First-principles data

- HfO2 in Pca21, vacancy of O next to interstitial H, charge -3, at a 3-fold site of O, C1 symmetry, local vibrational mode: the 3rd highest of 3: RPBE at r2SCAN's lattice (remark: the structure may be metastable in r2SCAN) harmonic wavenumber 840 cm-1